Calculated properties

RuIrGeSi [No. 31]
functional: GGA-PBEsol
formation energy from the elements: -0.50 eV/atom

ordered GeZr0.5Ti0.5O3 [No. 25]
functional: r²SCAN
remark: doubtful: it includes the strain energy of another functional's geometry
formation energy from the elements: -2.38 eV/atom

BiPS4 [Cmcm]
functional: r²SCAN
formation energy from the elements: -0.31 eV/atom

Ca2TiNbO6 [No. 123]
functional: r²SCAN
remark: doubtful: it includes the strain energy of another functional's geometry
formation energy from the elements: -3.17 eV/atom

PtWS4 [No. 10]
functional: PET-OMAD-S (machine-learned potential)
remark: doubtful: it includes the strain energy of another functional's geometry
formation energy from the elements: -0.37 eV/atom

NbMoS4 [No. 187]
functional: PBE+D3(BJ)
formation energy from the elements: -1.07 eV/atom

SiH4 [No. 63]
functional: r2SCAN+rVV10
remark: doubtful: it includes the strain energy of another functional's geometry
formation energy from the elements: 0.47 eV/atom

NiCuAl2 [Cmmm]
functional: LDA
formation energy from the elements: -0.39 eV/atom

GaIn2Sb3 [P3m1]
functional: GGA-PBE
formation energy from the elements: -0.13 eV/atom

CaCdAsCl [No. 187]
functional: PW91
formation energy from the elements: -1.17 eV/atom

NbTiAlC [P-6m2]
functional: PET-OMAD-S (machine-learned potential)
formation energy from the elements: -0.69 eV/atom

La3Sc3Zn2C2 [No. 115]
functional: PET-MAD-S 1.6 (machine-learned potential)
formation energy from the elements: -0.27 eV/atom

Na2MgSn [No. 194]
functional: BLYP
formation energy from the elements: -0.28 eV/atom

ZrSiGe2 [P3m1]
functional: PET-OMAD-S (machine-learned potential)
formation energy from the elements: 0.24 eV/atom

Cu6GaPb [Pmm2]
functional: PET-OMAD-S (machine-learned potential)
formation energy from the elements: 0.06 eV/atom

MnPtSn [P42/mmc]
functional: revTPSS
remark: doubtful: it includes the strain energy of another functional's geometry
formation energy from the elements: -0.24 eV/atom

RuCu3 [No. 225]
functional: PET-OMat-S (machine-learned potential)
formation energy from the elements: 0.32 eV/atom

Ga4Al3P7 [No. 160], R3m ordering, 14% unlike pairs
functional: LAK
remark: doubtful: it includes the strain energy of another functional's geometry
formation energy from the elements: -0.66 eV/atom

Bi3Pb [No. 8]
functional: PET-OMat-S (machine-learned potential)
formation energy from the elements: 0.09 eV/atom

PtBrCl [Cc]
functional: GGA-PBE
remark: doubtful: it includes the strain energy of another functional's geometry
formation energy from the elements: -0.31 eV/atom

ordered Zr0.5Ti0.5Ge [No. 187]
functional: PET-OMAD-S (machine-learned potential)
formation energy from the elements: -0.68 eV/atom

ordered Cd0.25Hg0.75S [No. 156]
functional: SevenNet-0 (machine-learned potential)
formation energy from the elements: -0.26 eV/atom

Si4Ge3C [Pm]
functional: PET-OMAD-S (machine-learned potential)
formation energy from the elements: 0.24 eV/atom

Rb2Ni3S4 [No. 69]
functional: SevenNet-0 (machine-learned potential)
formation energy from the elements: -0.74 eV/atom

Fe2CoNi2 [No. 166]
functional: GGA-PBEsol
formation energy from the elements: 0.03 eV/atom

SrPbSn2O6 [No. 123]
functional: GGA-PBEsol
formation energy from the elements: -1.88 eV/atom

ordered Hf0.5Zr0.5N [No. 123]
functional: LAK
formation energy from the elements: -1.81 eV/atom

Mg2TlAlI8 [No. 65]
functional: PBE+D4
remark: doubtful: it includes the strain energy of another functional's geometry
formation energy from the elements: -1.01 eV/atom

WCu2Al [No. 225]
functional: GGA-PBE
remark: doubtful
formation energy from the elements: 0.32 eV/atom

NaBH4 [No. 63]
functional: GGA-PBEsol
formation energy from the elements: -0.31 eV/atom
expt.: NaBH4 (Fm-3m): formation enthalpy = -189 kJ/mol (298 K)

Zr2SnMoSe8 [No. 10]
functional: SCAN
remark: doubtful: it includes the strain energy of another functional's geometry
formation energy from the elements: -0.89 eV/atom

HgFe2O4 [No. 141]
functional: PBE+U
formation energy from the elements: -1.37 eV/atom